First-principles data

At the LDA level, oxygen-deficient tetragonal ZrO2 (P42/nmc), 3.12% of O sites vacant with no charge compensation (coherent with the polar phase's (111) plane at 0% biaxial strain, in its own energetically preferred orientation, Zr32O62 simulation cell) (remark: not checked against measurements) shows a shortest cell edge in the pseudocubic setting of 5.027 Å, a length of the middle pseudocubic axis of 5.027 Å and a largest of the three pseudocubic cell lengths of 5.123 Å. According to LDA, tetragonal (P42/nmc) ZrO2 with Sc on 6.25% of the cation sites and compensating vacancies on 1.56% of the O sites (clamped to the polar phase's (111) plane at -2% biaxial strain, in its own lowest orientation, one quasi-random Zr30Sc2O63 cell) (remark: not checked against measurements) has a shortest cell edge in the pseudocubic setting of 5.010 Å, a length of the middle pseudocubic axis of 5.015 Å and a largest of the three pseudocubic cell lengths of 5.091 Å. According to r2SCAN, Si-doped tetragonal Hf0.5Zr0.5O2 (P42/nmc) with 6.25% of the cation sites substituted (lattice-matched to the polar phase's (111) plane under +1% biaxial strain, own minimum-energy orientation, cation disorder from a single Hf15Zr15Si2O64 SQS) (remark: not checked against measurements; the tetragonal cell is distorted, and is tetragonal only on average) has a shortest cell edge in the pseudocubic setting of 5.041 Å, a length of the middle pseudocubic axis of 5.128 Å and a largest of the three pseudocubic cell lengths of 5.223 Å. At the r2SCAN+rVV10 level, antipolar orthorhombic (Pbca) ZrO2 with Gd on 6.25% of the cation sites and compensating vacancies on 1.56% of the O sites (clamped to the polar phase's (111) plane at -3% biaxial strain, in its own lowest orientation, one quasi-random Zr30Gd2O63 cell) (remark: not checked against measurements) shows a shortest cell edge in the pseudocubic setting of 5.016 Å, a length of the middle pseudocubic axis of 5.075 Å and a largest of the three pseudocubic cell lengths of 5.218 Å. At the r2SCAN+rVV10 level, monoclinic (P21/c) HfO2 with N on 3.12% of the anion sites and compensating vacancies on 1.56% of the O sites (stress-free, Hf32O61N2 cell) (remark: not checked against measurements) shows a shortest cell edge in the pseudocubic setting of 5.103 Å, a length of the middle pseudocubic axis of 5.177 Å and a largest of the three pseudocubic cell lengths of 5.273 Å. At the r2SCAN level, yttrium-doped ZrO2, antipolar orthorhombic phase (Pbca), 6.25% of cation sites doped, 1.56% of oxygen sites vacant as compensation (lattice-matched to the polar phase's (001) plane under +3% biaxial strain, own minimum-energy orientation, cation disorder from a single Zr30Y2O63 SQS) (remark: not checked against measurements) shows a shortest cell edge in the pseudocubic setting of 4.944 Å, a length of the middle pseudocubic axis of 5.240 Å and a largest of the three pseudocubic cell lengths of 5.454 Å. According to r2SCAN, monoclinic P21/c ZrO2 doped with 6.25% Ti on the cation sites (lattice-matched to the polar phase's (001) plane under -3% biaxial strain, own minimum-energy orientation, cation disorder from a single Zr30Ti2O64 SQS) (remark: not checked against measurements) has a shortest cell edge in the pseudocubic setting of 4.901 Å, a length of the middle pseudocubic axis of 5.129 Å and a largest of the three pseudocubic cell lengths of 5.423 Å. According to PBEsol, magnesium-doped ZrO2, antipolar orthorhombic phase (Pbca), 6.25% of cation sites doped, 3.12% of oxygen sites vacant as compensation (relaxed lattice parameters and positions (zero stress), one Zr30Mg2O62 SQS, no configurational averaging) (remark: not checked against measurements) has a shortest cell edge in the pseudocubic setting of 5.027 Å, a length of the middle pseudocubic axis of 5.097 Å and a largest of the three pseudocubic cell lengths of 5.206 Å. At the PBEsol level, tetragonal (P42/nmc) HfO2:Y with Y at a cation-site fraction of 6.25% and compensating V_O at an O-site fraction of 1.56% (lattice-matched to the polar phase's (111) plane under +1% biaxial strain, own minimum-energy orientation, cation disorder from a single Hf30Y2O63 SQS) (remark: not checked against measurements; the tetragonal cell is distorted, and is tetragonal only on average) shows a shortest cell edge in the pseudocubic setting of 5.081 Å, a length of the middle pseudocubic axis of 5.087 Å and a largest of the three pseudocubic cell lengths of 5.173 Å. According to PBEsol, bismuth-doped Hf0.5Zr0.5O2, antipolar orthorhombic phase (Pbca), 18.8% of cation sites doped, 4.69% of oxygen sites vacant as compensation (relaxed lattice parameters and positions (zero stress), one Hf13Zr13Bi6O61 SQS, no configurational averaging) (remark: not checked against measurements) has a shortest cell edge in the pseudocubic setting of 5.060 Å, a length of the middle pseudocubic axis of 5.153 Å and a largest of the three pseudocubic cell lengths of 5.315 Å. According to LDA, polar orthorhombic (Pca21) Hf0.5Zr0.5O2 with Mg on 3.12% of the cation sites and compensating vacancies on 1.56% of the O sites (clamped to the polar phase's (001) plane at +2% biaxial strain, in its own lowest orientation, one quasi-random Zr16Hf15MgO63 cell) (remark: not checked against measurements) has a shortest cell edge in the pseudocubic setting of 4.932 Å, a length of the middle pseudocubic axis of 5.096 Å and a largest of the three pseudocubic cell lengths of 5.292 Å. According to PBEsol, P42/nmc HfO2 with 12.5 cation% Ce layered plane by plane into adjacent cation planes normal to the polar phase's b-axis (Hf28Ce4O64 cell at its equilibrium lattice parameters) has a shortest cell edge in the pseudocubic setting of 5.092 Å, a length of the middle pseudocubic axis of 5.099 Å and a largest of the three pseudocubic cell lengths of 5.195 Å. At the r2SCAN+rVV10 level, tetragonal (P42/nmc) ZrO2:Fe with Fe at a cation-site fraction of 6.25% and compensating V_O at an O-site fraction of 1.56% (relaxed lattice parameters and positions (zero stress), one Zr30Fe2O63 SQS, no configurational averaging) (remark: not checked against measurements) shows a shortest cell edge in the pseudocubic setting of 5.076 Å, a length of the middle pseudocubic axis of 5.078 Å and a largest of the three pseudocubic cell lengths of 5.186 Å. At the LDA level, P21/c ZrO2 with 9.38% of the cations replaced by Y and 9.38% by V (relaxed lattice parameters and positions (zero stress), one Zr26Y3V3O64 SQS, no configurational averaging) (remark: not checked against measurements) shows a shortest cell edge in the pseudocubic setting of 5.078 Å, a length of the middle pseudocubic axis of 5.147 Å and a largest of the three pseudocubic cell lengths of 5.288 Å. At the HSE06 level, tetragonal (P42/nmc) HfO2 with Zr on 75% of the cation sites, with the dopants filling adjacent cation planes in turn, normal to the polar phase's b axis (stress-free, Zr24Hf8O64 cell) shows a shortest cell edge in the pseudocubic setting of 5.070 Å, a length of the middle pseudocubic axis of 5.070 Å and a largest of the three pseudocubic cell lengths of 5.197 Å. According to LDA, tetragonal (P42/nmc) HfO2:V,N with V at a cation-site fraction of 3.12% and N at an anion-site fraction of 1.56% (relaxed lattice parameters and positions (zero stress), one Hf31VO63N SQS, no configurational averaging) (remark: not checked against measurements; the tetragonal cell is distorted, and is tetragonal only on average) has a shortest cell edge in the pseudocubic setting of 5.005 Å, a length of the middle pseudocubic axis of 5.028 Å and a largest of the three pseudocubic cell lengths of 5.131 Å. At the r2SCAN level, tetragonal (P42/nmc) ZrO2:Nd with Nd at a cation-site fraction of 6.25% and compensating V_O at an O-site fraction of 1.56% (lattice-matched to the polar phase's (001) plane under +2% biaxial strain, own minimum-energy orientation, cation disorder from a single Zr30Nd2O63 SQS) (remark: not checked against measurements; the tetragonal cell is distorted, and is tetragonal only on average) shows a shortest cell edge in the pseudocubic setting of 5.118 Å, a length of the middle pseudocubic axis of 5.198 Å and a largest of the three pseudocubic cell lengths of 5.417 Å. At the HSE06 level, tetragonal (P42/nmc) ZrO2 with Sr on 6.25% of the cation sites and compensating vacancies on 3.12% of the O sites (stress-free, one quasi-random Zr30Sr2O62 cell) (remark: not checked against measurements) shows a shortest cell edge in the pseudocubic setting of 5.106 Å, a length of the middle pseudocubic axis of 5.121 Å and a largest of the three pseudocubic cell lengths of 5.177 Å. According to PBEsol, monoclinic P21/c HfO2 doped with 12.5% Ti on the cation sites (lattice-matched to the polar phase's (111) plane under +2% biaxial strain, own minimum-energy orientation, cation disorder from a single Hf28Ti4O64 SQS) (remark: not checked against measurements) has a shortest cell edge in the pseudocubic setting of 4.891 Å, a length of the middle pseudocubic axis of 5.073 Å and a largest of the three pseudocubic cell lengths of 5.265 Å. According to r2SCAN, the P21/c monoclinic phase of ZrO2 with Tb dopants at 6.25% of cation sites and charge-neutralizing O vacancies at 1.56% of sites (relaxed lattice parameters and positions (zero stress), one Zr30Tb2O63 SQS, no configurational averaging) (remark: not checked against measurements) has a shortest cell edge in the pseudocubic setting of 5.191 Å, a length of the middle pseudocubic axis of 5.232 Å and a largest of the three pseudocubic cell lengths of 5.359 Å. At the PBEsol level, tetragonal (P42/nmc) Hf0.5Zr0.5O2:Dy with Dy at a cation-site fraction of 12.5% and compensating V_O at an O-site fraction of 3.12% (relaxed lattice parameters and positions (zero stress), one Hf14Zr14Dy4O62 SQS, no configurational averaging) (remark: not checked against measurements; the tetragonal cell is distorted, and is tetragonal only on average; nearer to cubic than to tetragonal) shows a shortest cell edge in the pseudocubic setting of 5.108 Å, a length of the middle pseudocubic axis of 5.117 Å and a largest of the three pseudocubic cell lengths of 5.124 Å. At the PBEsol level, gadolinium–germanium co-doped tetragonal Hf0.5Zr0.5O2 (P42/nmc), on 12.5% and 6.25% of cation sites respectively, with 3.12% of O sites vacant as compensation (relaxed lattice parameters and positions (zero stress), one Hf13Zr13Gd4Ge2O62 SQS, no configurational averaging) (remark: not checked against measurements) shows a shortest cell edge in the pseudocubic setting of 5.088 Å, a length of the middle pseudocubic axis of 5.126 Å and a largest of the three pseudocubic cell lengths of 5.140 Å. At the LDA level, polar orthorhombic (Pca21) HfO2 (clamped to the polar phase's (011) plane at +1% biaxial strain, in its own lowest orientation) (remark: not checked against measurements) shows a shortest cell edge in the pseudocubic setting of 4.978 Å, a length of the middle pseudocubic axis of 5.004 Å and a largest of the three pseudocubic cell lengths of 5.234 Å. According to LDA, antipolar orthorhombic (Pbca) HfO2 doped with 3.12 cat.% C (relaxed lattice parameters and positions (zero stress), one Hf31CO64 SQS, no configurational averaging) (remark: not checked against measurements) has a shortest cell edge in the pseudocubic setting of 4.958 Å, a length of the middle pseudocubic axis of 5.006 Å and a largest of the three pseudocubic cell lengths of 5.174 Å. At the PBEsol level, beryllium-doped HfO2, antipolar orthorhombic phase (Pbca), 3.12% of cation sites doped, 1.56% of oxygen sites vacant as compensation (relaxed lattice parameters and positions (zero stress), one Hf31BeO63 SQS, no configurational averaging) (remark: not checked against measurements) shows a shortest cell edge in the pseudocubic setting of 5.006 Å, a length of the middle pseudocubic axis of 5.033 Å and a largest of the three pseudocubic cell lengths of 5.213 Å. At the LDA level, orthorhombic antipolar HfO2 (space group No. 61, Pbca) containing lanthanum on 3.12% and niobium on 3.12% of its cation sites (relaxed lattice parameters and positions (zero stress), one Hf30LaNbO64 SQS, no configurational averaging) (remark: not checked against measurements) shows a shortest cell edge in the pseudocubic setting of 4.967 Å, a length of the middle pseudocubic axis of 5.017 Å and a largest of the three pseudocubic cell lengths of 5.187 Å. According to HSE06, a monoclinic (P21/c) ZrO2 supercell with 6.25 La atoms per 100 cation sites and 1.56 compensating vacancies per 100 O sites, with the dopants filling consecutive cation planes stacked along [001] of the polar phase (Zr30La2O63 cell at its equilibrium lattice parameters) (remark: not checked against measurements) has a shortest cell edge in the pseudocubic setting of 5.196 Å, a length of the middle pseudocubic axis of 5.222 Å and a largest of the three pseudocubic cell lengths of 5.362 Å. According to r2SCAN, antipolar orthorhombic (Pbca) ZrO2 doped with 6.25 cat.% Ce (relaxed lattice parameters and positions (zero stress), one Zr30Ce2O64 SQS, no configurational averaging) has a shortest cell edge in the pseudocubic setting of 5.075 Å, a length of the middle pseudocubic axis of 5.124 Å and a largest of the three pseudocubic cell lengths of 5.287 Å. According to r2SCAN+rVV10, Ge-doped tetragonal ZrO2 (P42/nmc) with 6.25% of the cation sites substituted (lattice-matched to the polar phase's (111) plane under 0% biaxial strain, own minimum-energy orientation, cation disorder from a single Zr30Ge2O64 SQS) (remark: not checked against measurements) has a shortest cell edge in the pseudocubic setting of 5.064 Å, a length of the middle pseudocubic axis of 5.077 Å and a largest of the three pseudocubic cell lengths of 5.222 Å. According to HSE06, tetragonal (P42/nmc) Hf0.5Zr0.5O2:Ni with Ni at a cation-site fraction of 6.25% and compensating V_O at an O-site fraction of 3.12% (relaxed lattice parameters and positions (zero stress), one Hf15Zr15Ni2O62 SQS, no configurational averaging) (remark: not checked against measurements; the tetragonal cell is distorted, and is tetragonal only on average) has a shortest cell edge in the pseudocubic setting of 5.077 Å, a length of the middle pseudocubic axis of 5.080 Å and a largest of the three pseudocubic cell lengths of 5.160 Å. At the HSE06 level, m-ZrO2 (space group P21/c) with substitutional Ta at 6.25% of cation sites and N at 3.12% of anion sites (relaxed lattice parameters and positions (zero stress), one Zr30Ta2O62N2 SQS, no configurational averaging) (remark: not checked against measurements) shows a shortest cell edge in the pseudocubic setting of 5.139 Å, a length of the middle pseudocubic axis of 5.184 Å and a largest of the three pseudocubic cell lengths of 5.321 Å. According to r2SCAN, Zr:HfO2 in the non-polar Pbcn phase, 75% Zr on cation sites (relaxed lattice parameters and positions (zero stress), one Zr24Hf8O64 SQS, no configurational averaging) has a shortest cell edge in the pseudocubic setting of 4.968 Å, a length of the middle pseudocubic axis of 5.230 Å and a largest of the three pseudocubic cell lengths of 5.728 Å.